Simulation summary

[r2SCAN meta-GGA] CaPtAl, (10-10) film, around 12 Å in thickness, indices relative to the ordered structure's axes, outermost Ca exchanged for Sr: work function Φ = 2.19 eV
[PET-OMat-S+D3(BJ) (machine-learned potential)] Hf2ZrS4Se2 [P-3m1], neutral Zr-on-Hf antisite (Zr_Hf), 36-atom supercell, referenced to the pure elements: energy of formation = 0.10 eV
[PET-MAD-S 1.6 (machine-learned potential)] Mg2Hg4Se5S [P1]: bulk modulus B = 48 GPa
[DFT (PBEsol)] Mn5Si3-type Zr5Si3 [P63/mcm], Ta substitutional on Zr (Ta_Zr) (8-fold site), substituted fraction x = 1/20: substitutional energy = 0.32 eV
[DFT (PBEsol)] La2Y2Ge2O [I4/mmm], N substitutional on O (N_O), substituted fraction x = 1/5: substitutional energy = 2.49 eV
[PET-OMAD-S (machine-learned potential)] ordered HgS0.25Se0.25Te0.5 [I-42m], neutral Hg-on-S antisite (Hg_S), 32-atom supercell, referenced to the pure elements: energy of formation = 1.24 eV
[DFT (PBEsol)] CuCoCr4S8 [F-43m], neutral S vacancy (V_S) (next to 3 Cr and 1 Cu), 28 atoms/cell (remark: doubtful): DOS near E_F (about ±0.4 eV) = 0.429 states/eV per atom, spin polarization near the Fermi level = 62.90 %, net μ_spin per cell = 17.95 Bohr magnetons, maximum local spin moment = 2.533 Bohr magnetons
[rMS-RPBEl] CaMgLa2 [P4/mmm], Ta substituting for Ca, 1 in 8: DOS near E_F (about ±0.4 eV) = 1.224 states/eV per atom
[HSE06 hybrid DFT] Sr2AuSb [Fm-3m]: calculated band gap = 0.88 eV
[HSE06 hybrid DFT] CsScGeBr6 [P312], (11-20) surface, 3.5 Å film: IP = 6.95 eV
[r2SCAN meta-GGA] Ca2AlBiO6 (010) surface [P21/c], thickness t = 8.4 Å: surface energy per unit area = 1.39 J/m2
[DFT (PBEsol)] YAuO [P4/nmm]: lowest zone-centre optic mode frequency (negative when imaginary) = 46.95 1/cm